orthorhombic MoRh6Zn5 [Cmmm]
functional: DFT (r2SCAN)
shear modulus μ: 78.6 GPa
Young's modulus of elasticity: 209 GPa
Poisson ratio: 0.33
crystal density: 10.6 g cm⁻³
bulk modulus −V(∂P/∂V): 208 GPa
Ranganathan–Ostoja-Starzewski anisotropy index: 0.72